Y2O2Se (space group I4/mmm)
functional: r2SCANh
volume: 17.6 A^3/atom

K2NaAg3(CN)6 (space group P-31m)
functional: HSE06
theoretical smallest direct gap: 3.68 eV

RbPbYF6 (space group P-6)
functional: HSE06
theoretical smallest direct gap: 6.29 eV

Cu2MgO4 (space group Fd-3m), compare: mixture
functional: PBE against the same mixture
ΔE_PBE vs. competing-phase mixture: 107 meV per atom

Ti3Fe3BeGe2 (space group P-62m)
functional: r²SCAN
E_f: -0.42 eV/atom

ordered Cs0.5Rb0.5Au (space group Fm-3m)
functional: r2SCAN+rVV10
magnetization M: 0.00 Bohr magnetons per atom

scandium orthotantalate (space group Cmmm)
functional: r²SCAN
magnetization M: 0.00 Bohr magnetons per atom

dicesium telluride (space group Fm-3m)
functional: r2SCAN+rVV10
ρ: 3.76 g/cm3
E_compound − E_competing phases: 20 meV per atom
crystal binding energy relative to isolated atoms: 2.59 eV/atom
experiment: Cs2Te (Pnma): density 4.3 g/cm³ (pycnometric)

Ac3SnS3 (space group R32)
functional: HSE06
theoretical smallest direct gap: 0.83 eV

lithium cobalt(II) phosphate (space group Cc)
functional: r2SCAN+U
volume expansion on Li insertion, relative to the empty host: -9.6 %
average open-circuit voltage (OCV) for full lithium removal: 4.60 V
average binding energy of the Li atoms: 4.60 eV/atom
decomposition energy after full lithium extraction (negative if stable): 60 meV per atom
energy above hull (E_hull) of the Li-free host framework: 60 meV per atom

BaZn2N2 (space group I4/mmm)
functional: r2SCAN+rVV10
E_f: -0.40 eV/atom

Ba2Sb2Se5 (space group P-3m1)
functional: r2SCAN+rVV10
E_f: -1.11 eV/atom

Cs2TlSrBr5 (space group Pm)
functional: r²SCAN
magnetization M: 0.00 Bohr magnetons per atom

Tl2Hg2CdTe4 (space group Cc)
functional: r2SCAN+rVV10
ρ: 8.21 g/cm3
E_compound − E_competing phases: 22 meV per atom
crystal binding energy relative to isolated atoms: 2.24 eV/atom

BeCrCl4 (space group I4/mcm)
functional: r2SCAN+U+rVV10
ρ: 2.09 g/cm3
E_compound − E_competing phases: 72 meV per atom

FeB-type manganese monoboride, transition: Curie
functional: PBE linear response, Monte Carlo
T_C (linear response): 811 K
experiment: Curie temperature 578 K

RbNaS (space group P4/nmm)
functional: PBE
theoretical smallest direct gap: 2.35 eV

Te2S3Cl2 (space group C2)
functional: a learned potential, which relaxed it where DFT didn't
equilibrium volume predicted by a machine-learned interatomic potential: 28.17 A^3/atom
formation energy ΔE_f predicted by a machine-learned interatomic potential (MLIP) for its own relaxed structure: -0.164 eV/atom
energy above the convex hull after relaxation with a machine-learned potential alone: 87 meV per atom

cotunnite tantalum oxide nitride
functional: r²SCAN
ρ: 12.35 g/cm3
E_compound − E_competing phases: 260 meV per atom
crystal binding energy relative to isolated atoms: 7.12 eV/atom

Li4TlBr5 (space group I4/m)
functional: r2SCAN+rVV10
Tl s character of the valence band edge: 38 %

NiCrO(PO4) (space group C2/c)
functional: a test of r2SCAN+U's magnetic order (no splitting calculated)
mean altermagnetic spin-splitting energy calculated with the HSE06 hybrid functional: 0.000 eV

barium aluminum oxide (space group P2_12_12_1)
functional: DD-r2SCANH with spin-orbit coupling
DD-r2SCANH minimum direct gap minus fundamental gap: 0.13 eV

Fe3O3N (space group Ima2)
functional: r²SCAN
magnetization M: 0.71 Bohr magnetons per atom

ZrSnF6 (space group Cmme)
functional: r2SCAN+rVV10
magnetization M: 0.00 Bohr magnetons per atom